With r2SCAN+rVV10, we obtain for the reaction N-H* + Hf(NMe2)4 → N-Hf(NMe2)3* + HNMe2 (first ligand exchange) on aminated monoclinic HfO2(001), with 3.8 bridging NH2 and 3.8 bridging OH per nm² (1.06 nm² cell) an interatomic distance of the newly created Hf-N bond in the reaction product of 2.13 angstrom.
With PBEsol, we obtain for orthorhombic Pca2_1 HfO2 with La and Gd on 3.12% and 3.12% of the cation sites and compensating V_O on 1.56% of the O sites (stress-free, one quasi-random Hf30LaGdO63 cell, uniform polarization reversal with the polar and spacer layers swapping roles) (remark: not checked against measurements; another path to the same state is lower) a ferroelectric switching energy barrier of 88.5 meV per formula unit.
Calculations on the gas-phase reaction Ti(OiPr)4 + HF → TiF(OiPr)3 + iPrOH with transition-state theory on PBE0-D3(BJ) (remark: not checked against measurements; the reactants first form a complex; the barrier from the reactants' complex may be much higher) yield a lg(k′/s⁻¹) at 200 °C and 100 Pa coreactant partial pressure, pseudo-first-order of 4.6, a lg(k′/s⁻¹) at 300 °C and 100 Pa coreactant partial pressure, pseudo-first-order of 4.2 and a lg(k′/s⁻¹) at 400 °C and 100 Pa coreactant partial pressure, pseudo-first-order of 3.9.
With HSE06, we obtain for a Mg-on-Si substitution (MgSi) in 4H-SiC (4H polytype, charge +1, spin 3/2, on the quasi-cubic site of Si, about C3v symmetry, nucleus: C with 4 Si at 1.90 to 1.92 Å, 3.15 Å from the atom with the most spin) a ¹³C hyperfine tensor eigenvalue with the smallest absolute value of 0.28 MHz, a ¹³C hyperfine principal value A2 (intermediate in magnitude) of 2.98 MHz, a largest-magnitude principal component of the carbon-13 HFC tensor of 2.98 MHz and a part of the ¹³C hyperfine constant a_iso due to core-electron spin polarization of -2.60 MHz.
With r2SCAN with HSE06 band edges, we obtain for the Si interstitial (Si_i) in ordered Sc0.125Al0.875N (space group Cm) (an ordered alloy) (remark: a lower state may be missing; the guest may have taken a host atom's site; an unsure finite-size correction; the host's gap may be too narrow) an E(+4/+3) - E_VBM of 2.42 eV, an E_CBM - E(+4/+3) of 2.93 eV, an E(+3/+2) - E_VBM of 2.69 eV and an E_CBM - E(+3/+2) of 2.65 eV.
Calculations on Sn(NMe2)4 adsorbed on amorphous InGaZnO4 with 6.9 OH per nm² (coverage 0.86 per nm², intact) with r2SCAN+rVV10 (remark: not checked against measurements; one small patch, and a learned potential made the glass; the surface is metastable, as it has a lower form; at best metastable, as a reacted form is lower in r2SCAN+rVV10) yield an adsorbate binding energy Eb (more negative = stronger binding) of -2.52 eV.
With optB88-vdW//rev-vdW-DF2, we obtain for cyclo[C(CH2CH3)(SiCl3)CHCHCHCH] adsorbate on the Si-terminated IrSi(011) facet (axes b < a < c) (remark: the same calculation in rev-vdW-DF2 missed its lab check) an adsorption energy ΔE_ads (exothermic negative) of -1.81 eV and a ΔE_form (ref. CH4(g), SiH4(g), HCl(g), H2(g)) of 2.70 eV.
Calculations on the decomposition of surface-bound MoF6 to surface-bound MoF5 and fluorine adatom on Mo(110) with r2SCAN+rVV10//rev-vdW-DF2 (remark: the same calculation in rev-vdW-DF2 missed its lab check; an adsorbed state has a lower form, perhaps behind a barrier; the saddle is mainly another motion than the bond's breaking) yield an ETS − EIS, with the adsorbed reactant as initial state of 0.56 eV.
Calculations on InCp adsorbed on α-cristobalite SiO2(101) with 4.9 single silanols per nm² (coverage 0.61 per nm², intact) with rev-vdW-DF2//r2SCAN+rVV10 (remark: the same calculation in r2SCAN+rVV10 missed its lab check) yield an adsorbate binding energy Eb (more negative = stronger binding) of -0.56 eV.
Calculations on gaseous SiBr3I⁺ (doublet, cation of: tribromoiodosilane) with ωB97X-D3(BJ) yield a widest Br–Si–I angle of 112 degrees.
Calculations on La1 P2 Rh2 (space group P4/nmm) (r2SCAN structure) with HSE06 yield a ρλ along the a axis at constant λ of 15.4 ×10⁻¹⁶ Ω m², a ρ₀λ product along c (constant mean free path approximation) of 46.1 ×10⁻¹⁶ Ω m² and a ρ0λ from the directionally averaged conductivity in the constant-mean-free-path approximation of 19.8 ×10⁻¹⁶ Ω m².
Calculations on bis(tert-butylimido)bis(dimethylamido)molybdenum adsorbed on a full inhibitor layer of acetylacetone (enol) (bound by Hacac + NH2* → C5H7O2* + NH3; 3.4 per nm²) on amorphous Si3N4, surface groups: 4.3 NH2/nm² + 4.3 NH/nm² (1.16 nm² cell) with optB88-vdW//r2SCAN+rVV10 (remark: not checked against measurements; crowded by its periodic images; one patch of a glass that a learned potential made; the slab has a lower form) yield a molecular adsorption energy (negative if bound) of -1.19 eV.
Calculations on Y-doped layered hexagonal GaN (25% of cation sites, layers held flat) (stress-free, one quasi-random Ga36Y12N48 cell) with LDA (remark: the same calculation in HSE06 missed its lab check) yield a theoretical VBM–CBM gap (counting any defect levels) of 1.29 eV.
With r2SCAN, we obtain for a Ga dangling bond (backed by three N) with added H near the interface of SiO2 on GaN(1-100) (0.6 Å into the GaN from interface 1) (remark: one site in one model; a lower structure may be missing; not checked against measurements) a dissociation energy for release of a free H atom, defect charge q = 0 in both initial and final states of 3.36 eV and a binding energy relative to an isolated H atom with the Fermi level at the conduction band minimum of GaN (positive = bound) of 3.36 eV.
With r2SCAN+rVV10, we obtain for the removal of one surface atom as RuCl4(g) on initially bare Ru(0001), after adsorbing 7.9 Cl per nm² (0.76 nm² cell) (remark: not checked against measurements; an upper bound) a minimum removal energy over the sites sampled, any ligands coming from the surface of 8.84 eV.
Calculations on the reaction CH3OH* → CH2OH* + H* on Rh(211) with rev-vdW-DF2 (remark: not checked against measurements) yield an energy change of the surface reaction, each species adsorbed on its own of -0.35 eV.
Calculations on the aqueous oxidation of the Si-Si bond of Si(SiH3)(OH)2-SiH3 (a cluster model of silicon) by H2O2 with F⁻ (3 further explicit waters, etchant at 1 mol/L, its parts already together, multistep oxidation) with r2SCAN-D4/SMD//B3LYP-D4 (remark: this method missed its lab check) yield a complexation free energy at 25 °C (reactant complex minus separated reactants) of 2.0 kJ/mol, a G(adduct intermediate) − G(separated reactants) at 25 °C of 44.5 kJ/mol, a ΔG‡ of TS2 measured from the separated reactants at 25 °C (Si–O formation with Si–Si and O–O scission and 2 H transfers) of 20.6 kJ/mol and a G(product complex) − G(separated reactants) at 25 °C of -536.4 kJ/mol.
Calculations on NO on Si-terminated h-MoSi2(10-11) with detailed balance with unit sticking on rev-vdW-DF2 (remark: this method missed its lab check on binding energies; some starts fell apart, so it may be short-lived) yield a log10 of the rate constant for desorption in s⁻¹ at 200 °C of -8.7, a log10 of the rate constant for desorption in s⁻¹ at 300 °C of -4.2 and a log10 of the rate constant for desorption in s⁻¹ at 400 °C of -1.0.
With r2SCAN, we obtain for V_Ni-mediated Al_Ni diffusion in orthorhombic NiSi (space group Pnma) (path: the lowest for long-range travel along one line) (remark: not checked against measurements) a migration energy ΔEm of 2.51 eV.
Calculations on the reactant complex of the gas-phase ligand exchange Ru(EtCp)(dmpd) + AlH3 → RuH(EtCp) + AlH2(dmpd) (singlet; dmpd: 2,4-dimethylpentadienyl) with ωB97X-D3(BJ) yield a relative entropy at 298 K and 1 bar (vs. separated reactants) of -162.9 J/(mol K), a r_Ru–Al (extra reactant–reactant bond) of 2.75 angstrom, an order of the additional ruthenium-aluminum bond between the two reacting species from Mayer analysis of 0.32 and a Hirshfeld partial charge summed over the first reactant's atoms of 0.42 e.
With r2SCAN, we obtain for a freestanding NW (wire axis ∥ [111], D = 0.59 nm) of Al1 Pt1 (space group P213) (16 atoms per repeat, as Al8Pt8) (remark: this method missed its lab check on elements' work functions; partly reconstructed from the ideal cut) a WF of 4.43 eV.
Calculations on the formation of Mo(HCl)N* from Mo(NH)Cl* on the Mo/N-terminated (001) surface of β-Mo2N with r2SCAN+rVV10//rev-vdW-DF2 (remark: this method puts whole depositions too far uphill) yield an energy change of the surface reaction, each species adsorbed on its own of 2.50 eV.
With vdW-DF2, we obtain for Si(nPr)Cl3 adsorbed on bare θ-TaN(0001), ending in Ta (coverage 1.12 per nm², intact) (remark: the same calculation in r2SCAN+rVV10 missed its lab check; the surface is metastable, as it has a lower form; at best metastable, as a reacted form is lower in r2SCAN+rVV10) an adsorbate binding energy Eb (more negative = stronger binding) of -0.50 eV.
With LAK, we obtain for Cd1 Zr1 (space group P4/nmm) (r2SCAN structure) a Fermi velocity averaged over the Fermi surface of 5.67 ×10⁵ m/s.
With rev-vdW-DF2, we obtain for SiH-covered Si-terminated Mo5Si3(110) (1.01 nm² cell) (remark: not checked against measurements; at best metastable in rev-vdW-DF2; lies above a mixture of thinner and denser layers in rev-vdW-DF2) an adsorbate formation energy averaged over the layer, 14.9 nm⁻², with chemical potentials set by SiH4(g) and H2(g) of 0.07 eV.
With harmonic transition-state theory on optB88-vdW//rev-vdW-DF2, we obtain for the elementary step H2O2* → 2OH* on the Ni(111) surface (remark: the same calculation in rev-vdW-DF2 missed its lab check on barriers; the saddle is mainly another motion than the bond's breaking) a log10 of the forward rate constant in s⁻¹ at 200 °C of 12.6, a log10 of the forward rate constant in s⁻¹ at 300 °C of 12.6, a log10 of the forward rate constant in s⁻¹ at 400 °C of 12.7, a log10 of the reverse rate coefficient in s⁻¹ per surface site at 300 °C, for unit coverages of the reacting species of -17.6 and a log10 of the probability of reaction per surface impingement from the gas at 300 °C of 0.0.
Calculations on diffusion of interstitial As in ordered Hf0.5Zr0.5O2 (space group Pc) (an ordered alloy, path: the lowest for long-range travel along one line, charge -1) with HSE06 (remark: a rival form or path lies close; not checked against measurements) yield a ΔVm (> 0 if the migration barrier rises under compression) of -2.4 Å³, a ∂Em/∂ε_biax in the (001) plane, tensile strain positive of 88 meV/% and a dE_m/dε (uniaxial stress ∥ [100], tensile ε > 0) of -6 meV/%.
Calculations on the reaction Sn(CH3COO)4* + 4 H* (on O) → Sn vacancy holding 4 H + Sn(CH3COO)4(g) at a top Sn atom (originally bonded to 5 O) on bare rutile SnO2(110) (1.29 nm² cell) with ωB97M-V//r2SCAN+rVV10 (remark: not checked against measurements; a state may be metastable; crowded by its periodic images; sensitive to the slab's thickness) yield an etch product desorption energy of 3.85 eV.
Calculations on tricarbonyl(trimethylenemethane)ruthenium adsorbed on a full inhibitor layer of bis(dimethylamino)dimethylsilane (bound by SiMe2(NMe2)2 + H* → SiC4H12N* + C2H7N; 3.1 per nm²), less one molecule per cell, on a-Ta2O5 with a surface OH coverage of 4.7 per nm² (1.27 nm² cell) with transition-state theory on HSE06-D3(BJ)//r2SCAN+rVV10 (remark: not checked against measurements; one patch of a glass that a learned potential made; the slab has a lower form; with estimated vibrations) yield a 150 °C rate constant for desorption as the intact molecule, as log10(k/s⁻¹) of 12.3.
Calculations on the reaction O-H* + MoO2Cl2 → O-MoO2Cl* + HCl (first ligand exchange) on Si(100)-(2×1), with one OH and one H on each dimer, and every OH on the same side of the row (1.18 nm² cell) with HSE06-D3(BJ)//r2SCAN+rVV10 with a ωB97M-V cluster correction (remark: r2SCAN+rVV10 missed its lab check on barriers) yield an Ea from the adsorbed state of 0.74 eV, a transition-state energy relative to the separated reactants of -0.34 eV, a reverse barrier from the adsorbed products of 0.23 eV and an overall reaction barrier, maximum energy rise from any state to a subsequent state, including product desorption of 0.74 eV.
Calculations on a P-on-As substitution (PAs) in zinc-blende InAs (space group F-43m) (with the pure elements as reservoirs) with r2SCAN+rVV10 with HSE06 band edges (remark: not checked against measurements) yield a defect formation energy with EF halfway between the VBM and CBM of 0.05 eV and a preferred defect charge q with the electron chemical potential at mid-gap of 0.00 e.
Calculations on the band of the Si-Si stretch of SiH2 bonded to two Si (mixed with the motion of the slab's own bonds; Si-Si stretch of SiH2 bonded to Si; one mode per cell) at the reacting site after the step Si2H6(g) → Si2H5* + H* (at the two atoms of one dimer (bare Si and bare Si)) on clean Si0.75Ge0.25(001)-2×1 (2.4 nm² cell) with rev-vdW-DF2 (remark: the product may have lower forms) yield a ν̃_harm of 444 cm⁻¹.